Computed values

At the LDA level, a freestanding sheet of O2PbSn (+1.5% uniaxial strain along a shortest lattice vector, other dimensions held) (remark: doubtful) shows an electron affinity of 3.16 eV.